At the LDA+U level, AgCuAsO4 (I-4) shows a largest local spin magnetic moment μ_spin of 0.577 μB.

At the r2SCAN+D3(BJ)-ATM level, KNaS (P4/nmm) shows an ε∞ (isotropic average) of 3.250, a direction-averaged n(0) of 1.803 and a birefringence n∥ − n⊥ relative to the optic axis of 0.007.

At the vdW-DF level, Ti6IrBi (Pm-3) shows a density of states N(E) averaged over approximately EF ± 0.2 eV of 1.131 states/eV per atom.

At the r2SCAN-L level, the Ba-Y compound Ba3Y (P4/mmm) (remark: doubtful: it includes the strain energy of another functional's geometry) shows a formation energy from the elements of 0.18 eV per atom.

At the PBEsol+D3(BJ) level, GaAl2P3 (I-4m2) (+1% biaxial strain in the (001) plane) shows a computed VBM–CBM gap of 1.35 eV.

According to r2SCAN, the Hf-Fe-Ni compound Hf4FeNi (P4/mmm) (remark: without LO-TO splitting) has a highest Γ-point phonon frequency of 187 cm-1.

According to PBEsol, Hg4SSe2Te (P3m1) has a formation energy from the elements of -0.17 eV per atom.

At the r2SCAN-L level, the Ni-Au-Ga compound Ni2AuGa (P4/mmm) shows an average volume per atom of 13.2 Å³ per atom.

According to PBEsol, RuW3CN3 (P-6m2) (on the lattice of NbW3CN3) has a density of states N(E) averaged over approximately EF ± 0.2 eV of 0.583 states/eV per atom.

At the HSE06 level, Y4Ir3Pd (P4/mmm) shows an average volume per atom of 20.1 Å³ per atom.

According to r2SCAN, V2O2IBr3 (P1) has a computed VBM–CBM gap of 0.82 eV.

At the PBEsol level, NaIrF6 (sodium iridium fluoride) (R-3) (-1.5% [1-100] uniaxial strain) shows a magnetization M of 0.25 μ_B/atom.

At the HSE06 level, zinc-blende BeSe (F-43m) shows a computed VBM–CBM gap of 3.51 eV. As measured, it has a band gap of 4.3 eV (adamantine, 300 K).

According to PBEsol, Hf3TiN4 (hafnium titanium nitride) (I4/mmm) has an average volume per atom of 11.0 Å³ per atom.

According to r2SCAN+rVV10, Ag2Cu2TiTe4 (silver copper titanium telluride) (I-42m) (+0.75% (001) biaxial strain) has a strain energy Es of 0.569 meV/atom and an average in-plane stress (tensile positive) of 0.463 GPa.

According to PBEsol+SOC, Hf2TiSe4Te2 (P3m1) has a density of states N(E) averaged over approximately EF ± 0.2 eV of 0.280 states/eV per atom.

According to r2SCAN, the V-Cu-Au compound VCuAu2 (I-4m2) (remark: not the ground state) has a lowest zone-center optical phonon frequency (negative if imaginary) of -192.9 cm-1.

At the r2SCAN+D3(BJ) level, Co3RhO8 (R-3m) (remark: doubtful) shows an average volume per atom of 10.2 Å³ per atom.

At the MACE-MPA-0 (machine-learned potential) level, the Pt-Ag compound PtAg8 (I4/mmm) shows a C44 of 44.86 GPa, a VRH Poisson's ratio of 0.352, a polycrystalline P-wave velocity of 3.503 km/s, a transverse acoustic velocity vT in polycrystalline form of 1.673 km/s and a Debye temperature from elastic wave velocities of 215.2 K.

At the LDA level, LaPdGe2Si (I4mm) (-2% (100) biaxial strain) shows a density of states N(E) averaged over approximately EF ± 0.2 eV of 0.272 states/eV per atom and an average in-plane stress (tensile positive) of -3.488 GPa.

According to SevenNet-0 (machine-learned potential), La2InAl (Fm-3m) has a Voigt–Reuss–Hill shear modulus of 7.66 GPa, a Young's modulus (Voigt–Reuss–Hill average) of 21.79 GPa, a C11 of 50.04 GPa, a C12 of 45.90 GPa, a C44 of 16.85 GPa and a VRH Poisson's ratio of 0.423.

According to rMS-RPBEl, the W-Zn-Al compound WZnAl2 (I-4m2) has a computed VBM–CBM gap of 0.00 eV.

According to r2SCAN, MgCd3Se2Te2 (Cmm2) has a lowest zone-center optical phonon frequency (negative if imaginary) of 38.24 cm-1, a direction-averaged lattice contribution to the thermal conductivity at 300 K of 4.159 W/(m·K) and an orientation-averaged phonon thermal conductivity at 300 K for isotopically pure material of 4.233 W/(m·K).

At the PBEsol level, ZnMgO2 (zinc magnesium oxide) (Pmmn) shows a highest Γ-point phonon frequency of the simulation cell of 527.3 cm-1.